Calculations on randomly placed Al atoms on Ta sites in TaN (P-6m2) (11.8 per 100 lattice sites, or 24% of the Ta sites, atoms at rest, averaged over directions) with r²SCAN + Kubo-Greenwood on PBEsol geometries (remark: not checked against measurements; unreliable and perhaps mostly an artifact, as the method gives even the perfect crystal a sizable resistivity; the host has few or slow carriers, so it may be off severalfold) yield a residual resistivity of 447 μΩ cm and a residual resistivity per defect concentration of 38 μΩ cm per % of sites.
With PBEsol + Kubo-Greenwood, we obtain for random vacancies on the Ti sublattice of orthorhombic titanium disilicide (#63) (9% of Ti sites, equivalent to 3.0 per 100 total lattice sites, no thermal vibrations, isotropic average) (remark: not checked against measurements) a residual resistivity of 148 μΩ cm and a residual resistivity per defect concentration of 49 μΩ cm per % of sites.
Calculations on randomly placed interstitial N atoms in IrAl (Pm-3m) (6.1 per 100 lattice sites, begun on the site that a DFT search chose, atoms at rest, averaged over directions) with LDA + Kubo-Greenwood on PBEsol geometries (remark: not checked against measurements; spin-orbit coupling, which is left out, would probably raise it; the interstitials may not be on their most stable site; another site could change it twofold or more; many interstitials left their starting site; a cell changed shape, which a film might not allow; not fully relaxed) yield a residual resistivity of 101 μΩ cm and a residual resistivity per defect concentration of 16 μΩ cm per % of sites.
Calculations on randomly placed interstitial O atoms in TiAl (P4/mmm) (11.8 per 100 lattice sites, atoms at rest, averaged over directions) with PBEsol + Kubo-Greenwood (remark: not checked against measurements) yield a residual resistivity of 107 μΩ cm and a residual resistivity per defect concentration of 9.1 μΩ cm per % of sites.